Crystal, Space group, System, Theory, Remark, Result
bare Rh(111), -, "surface Rh atom (bonded to 9 Rh, and to Cl of the adsorbate; level with the adsorbate-free surface's top heavy atom; one of 6 alike) beside intact adsorbed MoOCl4, coverage 1.01 per nm²", PBEsol ΔSCF on r2SCAN+rVV10 geometries, "its lab check passed, but had no case like this; at best metastable, as a reacted form is lower", "Rh 3d5/2 binding energy (referenced to the Fermi level, calibrated to one measured line) 306.87 eV; Rh 3d5/2 CLS relative to the substrate component -0.35 eV"
monoclinic HfO2, P21/c, "Lu on Hf's site next to Ta on Hf's site, in its lowest form at each charge", HSEsol, not checked against measurements, "algebraically smallest eigenvalue of P_ij, the elastic dipole tensor, in the 0 charge state (positive if the crystal expands) -0.6 eV; intermediate principal elastic dipole component, charge 0 (sign convention: positive = expansive) 1.3 eV; elastic dipole tensor, max. principal value (q = 0, > 0 for expansion) 3.8 eV"
"aqueous conversion of [Mo(H3SiO4)(OH)3(H2O)] (trigonal bipyramidal, triplet, ligand bound by 1 O, protonated at O ×3) to [MoO(H3SiO4)(OH)(H2O)3] (octahedral, singlet, ligand bound by 1 O, protonated at O ×3)", -, "balanced by liquid water; ligand, in any protonation state: silicate", ωB97M-V/SMD//B3LYP-D4 with no outer waters, not checked against measurements, standard free energy change ΔG° at 25 °C 33.6 kJ/mol
sinoite (disilicon dinitride oxide), -, "vanadium interstitial migration, path: the lowest for long-range travel along one line, charge +2", HSE06, a rival form or path lies close; the supercell may bias an open shell's anisotropy; not checked against measurements, "slope of migration energy vs. tensile biaxial strain in the (001) plane -102 meV/%; change in migration barrier per unit tensile strain, uniaxial stress along [100] 16 meV/%"
amorphous oxide of In and Ga in the atomic ratio 1:5, -, "Ga atom (neighbours O at 1.79, 1.83, 1.84 and 1.86 Å; nearest metal Ga at 2.71 Å; 2.2 Å from the defect) at an O vacancy (charge +2; the missing O was bonded to 1 In and 2 Ga; nearest metals Ga at 2.2 Å, Ga at 2.4 Å, Ga at 2.8 Å, Ga at 2.8 Å and In at 2.9 Å)", LAK ΔSCF on r2SCAN geometries, "not checked against measurements; a learned potential made the glass; without the cell's charged background, about 0.2 eV higher per unit of positive charge", ΔE_B(Ga 2p) with respect to the pristine-film Ga average 0.09 eV
decomposition of adsorbed cyclo[CH(SiI)CHCHCHCH] into the adsorbates cyclo[CH(Si)CHCHCHCH] and I on ScSi(010) terminated by Sc and Si (unit cell with c < a < b), -, -, rev-vdW-DF2, -, "I-Si bond length in the transition state (breaking bond) 3.58 Å; absolute value of the transition-state imaginary frequency, frozen slab 16 1/cm; net QTAIM charge on the adsorbate in the transition state -1.32 e; ZPVE correction to the forward barrier height 0.00 eV"
clean distorted cubic TaN(100) surface with an adsorbed Pd_4 cluster, -, "putative global minimum, unreacted with the surface", RPBE, "the same calculation in r2SCAN+rVV10 missed its lab check; this method wrongly makes the bulk metal magnetic; a soft, vacancy-free slab, unlike the real crystal", formation energy per atom relative to the bulk metal 0.38 eV
"CH₃CHCH₂* → CH₂CHCH₂* + H* elementary reaction on Si-terminated IrSi ((011) facet, axes b < a < c) with an Si precoverage of 15.3 per nm²", -, lateral cell area: 1.57 nm², harmonic transition-state theory on rev-vdW-DF2, "this method missed its lab check on clean surfaces' barriers; the surface itself rearranges; the barrier may be too high, as the path starts above the reactants' lowest state; the layer is metastable", log10 of the forward rate constant in s⁻¹ at 200 °C -2.3; log10 of the forward rate constant in s⁻¹ at 300 °C 0.4; log10 of the forward rate constant in s⁻¹ at 400 °C 2.4
Si DB with two Si and one O nearest neighbours near the interface of Si(001)/SiO₂/HfO₂:Al, -, "0.4 Å into the Si from interface 4, the lower (001) face of Si against SiO2, total charge 0, reaction: Si• + H2 → Si-H + H", RPBE, "one path at one site in one model; the released atom ends up bonded, not free; an end point may not be fully relaxed; more than one step, with one saddle converged; the same calculation in HSE06 missed its lab check", reverse reaction barrier 0.93 eV
wurtzite AlN, P63mc, "Ge on Al's site next to Si on Al's site, charge -2, Cs symmetry, local vibrational mode: the only one, mainly a stretch of N-Si", r2SCAN, -, Δω_harm (²⁸Si→³⁰Si at defect Si) -7.2 1/cm; harmonic wavenumber shift Δν for ¹⁵N-for-¹⁴N substitution at one nitrogen atom 1.65 Å from the defect's silicon -25.6 1/cm
"rearranged form of amorphous InGaZnO4 with OH, then modified (OH replaced by F: 3.4 per nm²)", -, "recoil ejection of InF from the surface, kick along the outward normal to the group InF as a whole, which has 4 In-O and 1 In-F bonds to the surface and whose In lies 1.99 Å below the highest atom, 1.16 nm² cell at 0 K", r2SCAN molecular dynamics, "not checked against measurements; may be off, as the trajectory didn't conserve energy well; it passes close to another atom; a weaker kick sends it skimming sideways, and might free it in the end; a learned potential made the glass; the threshold for a recoil of one of its atoms alone could be quite different", threshold kick energy for the In to escape as InF₂(OH) 8.75 eV
MoP (molybdenum monophosphide), P6̄m2, "vacancy-mediated Hf diffusion, Mo-site substitutional–vacancy pair, vacancy also on the Mo site", optB86b-vdW on r2SCAN geometries, not checked against measurements; a structure wasn't relaxed in its final electronic state, impurity–vacancy binding energy (positive if attractive) 0.03 eV
wurtzite ZnO(101̄0) fluorinated to 11.9 F/nm², -, "O atom (bonded to Ru; one of 3 alike) of intact adsorbed RuO4, coverage = 0.75/nm2", HSE06 ΔSCF on r2SCAN+rVV10 geometries, "not checked against measurements; the surface is metastable, as it has a lower form; less sure, as electrons probably drifted into a level that the hole pulls down", O 1s binding energy shift relative to O bonded to Ru in gas-phase RuO₄ -0.80 eV
quartz (silicon(IV) oxide), P3₂21, "Ge–Al defect pair (Ge_Si–Al_Si), μ_tot(q = +1) = 2 μB, μ_tot(q = 0) = 1 μB, q = +1 in a metastable atomic configuration", HISS, "the pair isn't bound at some charges; the carrier changes its orbital on the way; from an extrapolated curve; such barriers missed their lab check, and real ones can be far lower", "E_b (Marcus), hole capture, q = 0 0.13 eV"
"amorphous mixed oxide of indium, gallium and zinc in the atomic proportions 2:1:2", -, metal atom (of those within 4 Å) whose 1s level changes most at an O vacancy (charge +2), r2SCAN ΔSCF, not checked against measurements; a learned potential made the glass; some sites include a lasting rearrangement of the glass, Ga 2p ΔBE spread (1σ over the 4 selected sites that are Ga) 0.18 eV; In 3d ΔBE spread (1σ over the 15 selected sites that are In) 0.25 eV; Zn 2p ΔBE spread (1σ over the 12 selected sites that are Zn) 0.54 eV
Al diffusion along the Σ13 symmetric tilt grain boundary of bcc Mo with boundary plane (431) and tilt axis [1̄11], -, -, PBEsol, the same calculation in r2SCAN missed its lab check, diffusion barrier of the Al_MoV_Mo pair along [1̄11] 0.97 eV; diffusion barrier of the Al_MoV_Mo pair along [25̄7] 1.21 eV; E_m^[1̄11] (Al interstitial/interstitialcy) 0.85 eV; E_m^[25̄7] (Al interstitial/interstitialcy) 1.51 eV